DFT results

third transition state in the aqueous cleavage of the Ge-Si bond of Ge(OH)2-Si on an edge of a ten-atom cage cut from silicon and capped with H, as on a (100) face, with Si elsewhere (a cluster model of SiGe) by OH⁻, 3 further explicit waters, etchant at 1 mol/L, associative path; at this point: H transfer | B3LYP-D4/C-PCM | Ge–Si(leaving group) distance 4.229 Å | absolute value of the imaginary frequency 1616 cm-1
the first transition state in the aqueous cleavage of the Ge-Si bond of Ge(OH)2-Si on an edge of a ten-atom cage cut from silicon and capped with H, as on a (100) face, with Si elsewhere (a cluster model of SiGe) by HF2⁻, 3 further explicit waters, etchant at 1 mol/L, associative path; at this point: Ge-F forms | B3LYP-D4/C-PCM | Ge–Si(leaving group) distance 2.394 Å | absolute value of the imaginary frequency 60 cm-1 | Ge-F distance (forming bond) 2.686 Å | bond angle between the attacking and departing groups 82 deg